hybrid DFT (HSE06) predicts that an interstitial H atom near the interface of HfO₂ with GaAs(110) (0.2 Å into the GaAs from interface 2, the lower (110) face of GaAs against HfO2, bonded to 1 O at charge +1, bonded to 2 Hf at charge -1) (remark: one site in one model; one charge is only metastable; this method missed its lab check) has an ε(+1/0) − E_VBM, GaAs of 1.50 eV, an E_C − E_t (+1/0, GaAs) of -0.25 eV, an E(+1/0) − E_V, with E_V of amorphous HfO₂ of 4.60 eV and a thermodynamic transition level (+1/0), energy below the conduction band minimum of amorphous HfO₂ of 0.95 eV.

DFT (r2SCAN) predicts that an As vacancy with added O near the interface of Al2O3 on As-terminated GaAs(001) (0.7 Å into the GaAs from interface 1, the upper As-terminated (001) face of GaAs against Al2O3) (remark: one site in one model; the glass itself may hold the carrier; the same calculation in HSE06 missed its lab check) has an ε(+1/-1) − E_VBM, GaAs of 0.32 eV.